Calculated properties

The (11-20) surface of 6R-CaGe2 (space group R-3m) (8.0 Å film) was studied in LAK (remark: doubtful: it includes the strain energy of another functional's geometry), where its γ$_{surf}$ equals 0.83 J m⁻².
Within PET-OMAD-S (machine-learned potential), a neutral Cu vacancy (site 2 of 3) in CdCu3S4 (space group P3m1) (32-atom cell, from the pure elements) is found to have a ΔE$_{f}$ of 1.83 eV.
RuCo$_{5}$ (space group P2/m) was studied in GGA-PBE, where its heat of formation equals 0.12 eV/atom.
Within GGA-PBEsol, K$_{4}$AgAuSb$_{2}$ (space group C2/m) is found to have a directionally averaged hole effective mass (harmonic mean) of 1.219 mₑ, a G$_{H}$ of 9.51 GPa and a modulus of elasticity (Hill average) of 24.55 GPa.
Within r2SCAN meta-GGA, the (111) surface of YB6 (space group Pm-3m) (7.1 Å film) (remark: doubtful: it includes the strain energy of another functional's geometry) is found to have a γ$_{surf}$ of 1.42 J m⁻².
Within GGA-PBEsol, a neutral N vacancy in TaW2N3 (space group R32) (24-atom cell, from the pure elements) is found to have a ΔE$_{f}$ of 1.32 eV.
The (010) surface of Ga5As4Sb (space group Cm) (8.1 Å film) was studied in GGA-PBEsol, where its avg. NN distance r$_{NN}$ equals 2.455 Å, its slab thickness between the outermost nuclei equals 6.974 Å and its minimum interatomic distance equals 2.418 Å.
Within Stillinger-Weber (force field), ZnHg3S4 (space group P-43m) is found to have a mixing energy relative to ZnS and HgS in the F$\bar{4}$3m structure of 12.43 meV/atom.
AlScO$_{3}$ (space group P3m1) was studied in MACE-MPA-0+D3(BJ) (machine-learned potential), where its heat of formation equals -3.34 eV/atom.
Within DFT-LDA, a 2D slab of CdI2-type iron(II) bromide (space group P$\bar{3}$m1) (2 layers) is found to have a work function φ of 5.14 eV.
V$_{\mathrm{C}}^{0}$ in TiMoC (space group P3m1) (27-atom cell) was studied in GGA-PBE, where its average DOS within approximately ±0.4 eV of the Fermi level equals 0.688 states/eV per atom.
Within GGA-PBEsol, a (0 0 1) slab of low cristobalite (silica) (8.8 Å film) is found to have a valence band maximum below the vacuum level of 8.09 eV. In experiments on SiO2 (amorphous), the ionisation energy is 9.4 eV.
Within GGA-PBEsol, the RuNiSi$_{4}$(1 0 1) surface (space group P4/mmm) (12.7 Å film) is found to have an avg. NN distance r$_{NN}$ of 2.308 Å, a slab thickness between the outermost nuclei of 10.75 Å and a minimum interatomic distance of 2.259 Å.
CaSnTe2 (space group P4/mmm) was studied in PET-MAD-S 1.6 (machine-learned potential), where its Debye temperature Θ$_{D}$ from the average sound velocity equals 223.2 K.
Within r2SCAN meta-GGA, Ta$_{\mathrm{Si}}^{0}$ (site 4 of 4) in TaSi$_{2}$C$_{3}$ (space group P3m1) (48-atom cell) is found to have an average DOS within approximately ±0.4 eV of the Fermi level of 0.172 states/eV per atom.
The (101) surface of Hf2Ge (space group I4/mcm) (6.2 Å film) was studied in MACE-MPA-0 (machine-learned potential), where its γ$_{surf}$ equals 1.79 J m⁻².